Sr5IrAu in C2/c, Ir-193 Moessbauer spectrometry by DFT (r2SCAN) -> Ir Mössbauer ΔEQ 0.67 mm/s, EFG Vzz (Ir) 3.77 ×10²¹ V/m², electric field gradient asymmetry η at the iridium nucleus 0.96
Cr2IrAl2B2 in Cmmm, Ir-193 Moessbauer spectrometry by DFT (r2SCAN) -> Ir Mössbauer ΔEQ 0.30 mm/s, EFG Vzz (Ir) 1.84 ×10²¹ V/m², electric field gradient asymmetry η at the iridium nucleus 0.67